DFT results

hexagonal molybdenum(IV) telluride, interstitial Na atom (Na_i) by DD-RSH-CAM (remark: a lower state may be missing; a less sure level; this method missed its lab check) -> (1+/0) donor level above the valence band 1.02 eV, (1+/0) donor level below the conduction band 0.12 eV
4H-SiC (P63mc), Ge on Si's site next to a vacancy of C, on the hexagonal site of Si and the quasi-cubic site of C, net spin 1 μB at charge +1 and 0 μB at charge 0 by r2SCAN (remark: this method missed its lab check) -> (1+/0) donor level above the valence band 1.41 eV, (1+/0) donor level below the conduction band 1.20 eV
MgO (magnesium monoxide) (Fm-3m), C dopant on an O site (CO), total spin moment of 2 μB in the +2 charge state and 3 μB in the +1 charge state by HISS (remark: one charge is never the lowest (negative U); this method missed its lab check) -> (2+/1+) double donor level above the valence band 1.78 eV, (2+/1+) double donor level below the conduction band 6.03 eV
rutile GeO2 (P42/mnm), Ga on Ge's site next to Si on Ge's site, in its lowest form at each charge by HSE06 (remark: not checked against measurements) -> (1+/0) donor level above the valence band 0.03 eV, pressure coefficient of the energy separation from the VBM up to the (+1/0) level -10 meV/GPa, pressure coefficient of EC − ε(+1/0) 62 meV/GPa
adsorbed Pt atom (Pt_ad) on free-standing monolayer 1T-PtS2 by r2SCAN+rVV10 (remark: at one charge the adatom has sunk in, nearly as a split interstitial; such values missed their lab check) -> (1-/2-) double acceptor level above the valence band 2.64 eV, (1-/2-) double acceptor level below the conduction band -0.57 eV, charge-state transition energy E(-1/-2) on the absolute vacuum scale -4.04 eV
beta-trisilicon tetranitride (P63/m), vacancy-O pair (VN–ON), at N sites with 3 Si neighbors (average 1.73 Å) and 3 Si neighbors (average 1.74 Å), spin moment 0 μB in the 0 charge state and 1 μB in the -1 charge state, with the -1 charge state in a metastable structure by HISS (remark: this method missed its lab check) -> (0/1-) acceptor level above the valence band 5.15 eV, (0/1-) acceptor level below the conduction band 1.48 eV
w-aluminium nitride, Mn dopant on an Al site (MnAl), total spin moment of 2 μB in the +2 charge state and 3 μB in the +1 charge state by HSE06 -> (2+/1+) double donor level above the valence band 0.72 eV, (2+/1+) double donor level below the conduction band 4.87 eV
HfZrO4 (hafnium zirconate) (Pc), oxygen divacancy (VO–VO), O site with Hf×2, Zr×1 at ⟨d⟩ = 2.11 Å plus O site with Hf×2, Zr×2 at ⟨d⟩ = 2.19 Å, spin moment 0 μB at q = +2, 1 μB at q = +1 by HISS (remark: this method missed its lab check) -> (2+/1+) double donor level above the valence band 4.47 eV, (2+/1+) double donor level below the conduction band 2.02 eV
alpha-aluminium oxide (R-3c), Te dopant on an O site (TeO), total spin moment of 1 μB in the -1 charge state and 0 μB in the -2 charge state by r2SCAN (remark: one charge is never the lowest (negative U); this method missed its lab check) -> (1-/2-) double acceptor level above the valence band 7.01 eV, (1-/2-) double acceptor level below the conduction band 0.14 eV
anatase titanium(IV) oxide, missing Ti atom (VTi), total spin moment of 1 μB in the -1 charge state and 0 μB in the -2 charge state, with a metastable structure in the -1 charge state by r2SCAN (remark: one charge is never the lowest (negative U); this method missed its lab check) -> (1-/2-) double acceptor level above the valence band 1.07 eV, (1-/2-) double acceptor level below the conduction band 1.45 eV
orthorhombic Sb2Se3 (Pnma), interstitial Ti by HSE06 (remark: a lower state may be missing; less sure for a partly filled d or f shell; this method missed its lab check) -> (4+/3+) transition level above the valence band 0.59 eV, (4+/3+) transition level below the conduction band 0.85 eV, (3+/2+) triple donor level above the valence band 1.05 eV, (3+/2+) triple donor level below the conduction band 0.39 eV
rhombohedral BaTiO3 (R3m), Er on Ba's site by DD-RSH-CAM (remark: this method missed its lab check; 4f levels left out) -> (1+/0) donor level above the valence band 3.90 eV, (1+/0) donor level below the conduction band 1.29 eV
α-quartz silicon(IV) oxide, vacancy-Sn pair (VSi–SnSi), total spin moment of 1 μB in the -1 charge state and 0 μB in the -2 charge state, with a metastable structure in the -2 charge state by r2SCAN (remark: the same atoms are lower as another defect; it has rearranged away from the named sites; this method missed its lab check) -> (1-/2-) double acceptor level above the valence band 2.95 eV, (1-/2-) double acceptor level below the conduction band 3.66 eV
tetragonal PbTiO3 (P4mm), P on Ti's site by HSE06 (remark: a charge may not be stable; the host's gap is unsure; this method missed its lab check) -> (0/1-) acceptor level above the valence band 3.02 eV, (0/1-) acceptor level below the conduction band 0.09 eV
extra Ag atom in PSG with P:Si = 1:8, mean of per-cell minimum-energy sites by r2SCAN (remark: not checked against measurements; the glass is a bond-switching model) -> (1+/1-) transition level above the valence band 4.09 eV
m-hafnium dioxide, Li-Ti pair (Li_i–Ti_Hf), total spin moment of 1 μB in the 0 charge state and 2 μB in the -1 charge state by HISS (remark: this method missed its lab check) -> (0/1-) acceptor level above the valence band 5.45 eV, (0/1-) acceptor level below the conduction band 1.12 eV
c-indium sesquioxide, Ga dopant on an In site (GaIn), ground-state configuration in each charge state by HSEsol (remark: not checked against measurements) -> (1+/0) donor level above the valence band 0.15 eV, pressure coefficient of the energy separation from the VBM up to the (+1/0) level -10 meV/GPa, pressure coefficient of EC − ε(+1/0) 45 meV/GPa
diamond cubic elemental silicon, C-Sb pair (C_i–Sb_Si), ground-state configuration in each charge state by r2SCAN (remark: one charge would lose its carrier to a band) -> (0/1-) acceptor level above the valence band 0.78 eV, pressure coefficient of the energy separation from the VBM up to the (0/-1) level -16 meV/GPa, pressure coefficient of EC − ε(0/-1) -2 meV/GPa
CuAu-ordered GaAlAs2 (P-4m2), interstitial Mn atom (Mn_i), atomically ordered alloy by r2SCAN with HSE06 band edges (remark: a lower state may be missing; less sure for a partly filled d or f shell) -> (2+/1+) double donor level above the valence band 1.06 eV, (2+/1+) double donor level below the conduction band 0.78 eV, (1+/0) donor level above the valence band 1.63 eV, (1+/0) donor level below the conduction band 0.21 eV
cubic diamond (carbon), N-Be pair (NC–BeC), ground-state configuration in each charge state by r2SCAN (remark: one charge would lose its carrier to a band) -> (1+/0) donor level above the valence band -0.12 eV, pressure coefficient of the energy separation from the VBM up to the (+1/0) level -2 meV/GPa, pressure coefficient of EC − ε(+1/0) 7 meV/GPa
alpha-arsenic(III) telluride (C2/m), Mn dopant on an As site (MnAs), Wyckoff letter i, multiplicity 4, bonded to 6 Te, mean bond length 2.88 Å by r2SCAN+rVV10 with HSE06 band edges (remark: spin-orbit coupling matters here, and is left out; less sure for a partly filled d or f shell; a charge may not be stable; this method missed its lab check) -> (1+/0) donor level above the valence band 0.31 eV, (1+/0) donor level below the conduction band 0.46 eV, (0/1-) acceptor level above the valence band 0.40 eV, (0/1-) acceptor level below the conduction band 0.36 eV
wurtzite gallium mononitride, vacancy-O pair (VN–ON), total spin moment of 0 μB in the +2 charge state and 1 μB in the +1 charge state, with a metastable structure in the +2 charge state by r2SCAN (remark: the pair isn't bound at some charges; this method missed its lab check) -> (2+/1+) double donor level above the valence band 1.80 eV, (2+/1+) double donor level below the conduction band 0.56 eV
2H-molybdenum(IV) selenide, Cd dopant on a Mo site (CdMo) by HSE06 (remark: a charge may not be stable) -> (1-/2-) double acceptor level above the valence band 1.13 eV, (1-/2-) double acceptor level below the conduction band 0.28 eV
rutile tin(IV) oxide, Cu dopant on a Sn site (CuSn), total spin moment of 2 μB in the -1 charge state and 1 μB in the -2 charge state by r2SCAN (remark: one charge would lose its carrier to a band; this method missed its lab check) -> (1-/2-) double acceptor level above the valence band 2.15 eV, (1-/2-) double acceptor level below the conduction band -0.38 eV
single Ag interstitial in silicon-rich amorphous SiN:H with 13% H content, mean of per-cell minimum-energy sites by HSE06 on r2SCAN geometries (remark: not checked against measurements; the glass is a bond-switching model) -> (1+/1-) transition level above the valence band 1.63 eV
monoclinic zirconium oxide (P21/c), As dopant on an O site (AsO), 4e Wyckoff site with mixed coordination by zirconium (3) and oxygen (1), ⟨d⟩ = 2.21 Å over all neighbours by DD-RSH-CAM (remark: an unsure finite-size correction; this method missed its lab check) -> (7+/5+) transition level above the valence band 1.99 eV, (7+/5+) transition level below the conduction band 4.33 eV
rhombohedral perovskite lanthanum aluminum oxide, Pb dopant on an Al site (PbAl) by DD-RSH-CAM (remark: spin-orbit coupling matters here, and is left out; r2SCAN misplaces the host's 4f levels; the host's gap may be too wide; this method missed its lab check) -> (1+/1-) transition level above the valence band 4.72 eV, (1+/1-) transition level below the conduction band 1.69 eV
InAl3P4 (P-43m), Be on Al's site, an ordered alloy by r2SCAN with HSE06 band edges (remark: may be too deep; the host's gap may be too narrow; only probably shallow; this method missed its lab check) -> (0/1-) acceptor level above the valence band 0.17 eV, (0/1-) acceptor level below the conduction band 2.23 eV
Ga3AlP4 (P-43m), interstitial Ta atom (Ta_i), atomically ordered alloy by HSE06 (remark: a lower state may be missing; spin-orbit coupling matters here, and is left out; less sure for a partly filled d or f shell; this method missed its lab check) -> (2+/1+) double donor level above the valence band 1.04 eV, (2+/1+) double donor level below the conduction band 1.25 eV, (1+/0) donor level above the valence band 1.54 eV, (1+/0) donor level below the conduction band 0.75 eV, (0/1-) acceptor level above the valence band 2.05 eV, (0/1-) acceptor level below the conduction band 0.23 eV
Al7BN8 (Cm), Ir dopant on a B site (IrB), atomically ordered alloy by DD-RSH-CAM (remark: spin-orbit coupling matters here, and is left out; less sure for a partly filled d or f shell) -> (1-/2-) double acceptor level above the valence band 4.50 eV, (1-/2-) double acceptor level below the conduction band 1.40 eV, (2-/3-) triple acceptor level above the valence band 5.12 eV, (2-/3-) triple acceptor level below the conduction band 0.77 eV
sinoite (disilicon dinitride oxide), vacancy-B pair (VN–BSi), ground-state configuration in each charge state by DD-r2SCAN (remark: the pair may not be bound; its two charges lie on unlike sites or axes; not checked against measurements) -> (0/2-) transition level above the valence band 6.34 eV, pressure coefficient of the energy separation from the VBM up to the (0/-2) level 46 meV/GPa, pressure coefficient of EC − ε(0/-2) 17 meV/GPa
zinc blende cadmium(II) sulfide (F-43m), K dopant on a Cd site (KCd) by DD-RSH-CAM (remark: this method missed its lab check) -> (2+/1+) double donor level above the valence band 0.43 eV, (2+/1+) double donor level below the conduction band 2.25 eV, (1+/1-) transition level above the valence band 0.84 eV, (1+/1-) transition level below the conduction band 1.84 eV